Computed values

## Sc$_{3}$UCo$_{6}$Ge$_{2}$ (space group P3m1), +3% (0001) biaxial strain, out-of-plane dimension fixed
HSE06 results
N(E) within ~0.4 eV of E$_{F}$: 0.517 states/eV per atom
elastic strain energy: 22.60 meV/atom
average in-plane stress (tensile positive): 7.992 GPa

## Hg2GeSiAs4 (space group P1)
PBEsol results
N(E) within ~0.4 eV of E$_{F}$: 0.237 states/eV per atom
energy difference ΔE with respect to the I$\bar{4}$ ordered configuration: 72.12 meV/atom

## Zr$_{2}$TiV$_{6}$Mn$_{3}$ (space group Immm), under uniaxial strain of +0.5% in the [001] direction
r2SCAN+rVV10 results
N(E) within ~0.4 eV of E$_{F}$: 0.999 states/eV per atom

## NaPdAu$_{3}$C$_{6}$N$_{6}$ (space group P312)
PBEsol results
remark: doubtful: the average over energy may be far from the value at the Fermi level itself, and can even change the other way
N(E) within ~0.4 eV of E$_{F}$: 0.328 states/eV per atom

## Ti4CoCu8Al3 (space group P4/mmm), at 8 GPa
r2SCAN+rVV10 results
N(E) within ~0.4 eV of E$_{F}$: 0.534 states/eV per atom
spin polarisation of the electronic states near the Fermi level: 3.43 %
largest single-site spin moment (m$_{max}$): 1.745 μB

## Al$_{4}$Zr$_{2}$C$_{5}$ (space group R$\bar{3}$m)
PBEsol results
N(E) within ~0.4 eV of E$_{F}$: 0.174 states/eV per atom

## YNi7Al4 (space group Pm)
rMS-RPBEl results
N(E) within ~0.4 eV of E$_{F}$: 0.477 states/eV per atom

## La3Ag2NiGa2Sn (space group Amm2)
LDA results
N(E) within ~0.4 eV of E$_{F}$: 0.685 states/eV per atom

## Ta4TiV3Fe4 (space group P2/m)
r2SCAN results
N(E) within ~0.4 eV of E$_{F}$: 1.007 states/eV per atom
polycrystalline shear modulus in the Voigt-Reuss-Hill approximation: 88.56 GPa
E$_{Hill}$: 235.9 GPa
Poisson's ratio from the Hill-averaged bulk and shear moduli: 0.332
aggregate compressional wave velocity V$_{P}$: 5.541 km s⁻¹
polycrystalline transverse sound velocity: 2.780 km s⁻¹

## PdGa$_{5}$ (space group I4/mcm), [110]–[001] shear strain: +4.5%
MVS results
N(E) within ~0.4 eV of E$_{F}$: 0.237 states/eV per atom

## WZrSe$_{3}$Te (space group P$\bar{3}$m1), with the lattice vectors of WMoSe$_{3}$Te
rev-vdW-DF2 results
N(E) within ~0.4 eV of E$_{F}$: 0.364 states/eV per atom

## NbW2Mo8 (space group C2/m), -0.8% biaxial strain in the (010) plane
PBEsol results
N(E) within ~0.4 eV of E$_{F}$: 0.546 states/eV per atom
elastic strain energy: 3.490 meV/atom
average in-plane stress (tensile positive): -4.472 GPa

## CoCu$_{3}$ (space group Pm$\bar{3}$m), tetrahedral magnetic structure
r2SCAN results
N(E) within ~0.4 eV of E$_{F}$: 0.476 states/eV per atom
largest single-site spin moment (m$_{max}$): 1.866 μB

## CoNi$_{4}$Ru$_{2}$Al$_{4}$ (space group P3m1), [11$\bar{2}$0]–[1$\bar{1}$00] shear strain: +2.25%
r2SCAN results
N(E) within ~0.4 eV of E$_{F}$: 0.657 states/eV per atom
spin polarisation of the electronic states near the Fermi level: -28.76 %
largest single-site spin moment (m$_{max}$): 1.163 μB

## Mn$_{5}$Ir (space group Cmmm)
PBEsol results
N(E) within ~0.4 eV of E$_{F}$: 1.094 states/eV per atom
polycrystalline shear modulus in the Voigt-Reuss-Hill approximation: 139.7 GPa
E$_{Hill}$: 337.9 GPa
largest single-site spin moment (m$_{max}$): 2.264 μB
Poisson's ratio from the Hill-averaged bulk and shear moduli: 0.209
aggregate compressional wave velocity V$_{P}$: 5.808 km s⁻¹

## MoNi$_{9}$As$_{2}$ (space group P4/mmm), biaxial ε$_{∥}$ = +3.6%, (110) plane
MN12-L results
N(E) within ~0.4 eV of E$_{F}$: 0.983 states/eV per atom

## W$_{6}$CoMn$_{2}$Ni$_{3}$ (space group P4mm), with the lattice vectors of Fe$_{6}$CoMn$_{2}$Ni$_{3}$
PBEsol results
N(E) within ~0.4 eV of E$_{F}$: 0.792 states/eV per atom

## TiMo$_{3}$S$_{6}$Te$_{2}$ (space group P3m1), +1.6% (0001) biaxial strain, out-of-plane dimension fixed
r2SCAN+D3(BJ) results
N(E) within ~0.4 eV of E$_{F}$: 0.229 states/eV per atom
elastic strain energy: 6.710 meV/atom
average in-plane stress (tensile positive): 3.482 GPa

## In$_{3}$B$_{5}$N$_{5}$P$_{3}$ (space group P3m1)
rev-vdW-DF2 results
N(E) within ~0.4 eV of E$_{F}$: 0.323 states/eV per atom

## Hf$_{2}$NbFe$_{4}$Ge$_{4}$ (space group Immm), spin-paired calculation
PBEsol results
N(E) within ~0.4 eV of E$_{F}$: 1.004 states/eV per atom
E − E$_{FM}$ (reference started ferromagnetic): 16.72 meV per Fe atom

## Mo$_{4}$Ru$_{6}$CoNi (space group Cm), under uniaxial strain of -1.5% in the [001] direction
HSE06 results
N(E) within ~0.4 eV of E$_{F}$: 0.723 states/eV per atom

## BaPtSi (space group P213)
rSCAN results
N(E) within ~0.4 eV of E$_{F}$: 0.274 states/eV per atom

## In$_{3}$B$_{3}$N$_{4}$P$_{2}$ (space group Amm2), at 15 gigapascals
rev-vdW-DF2 results
N(E) within ~0.4 eV of E$_{F}$: 0.235 states/eV per atom

## Mn4CoPd15 (space group P4/mmm)
PBEsol results
N(E) within ~0.4 eV of E$_{F}$: 1.044 states/eV per atom
spin polarisation of the electronic states near the Fermi level: -6.33 %
largest single-site spin moment (m$_{max}$): 3.861 μB